{"formula": "KAuH3", "sg": "#139", "xc": "DFT-PBEsol", "lowest optical phonon frequency at Γ (imaginary shown as negative) [cm⁻¹]": 57.30, "average high-frequency dielectric constant": 9.551, "isotropically averaged refractive index n(λ → ∞)": 3.091}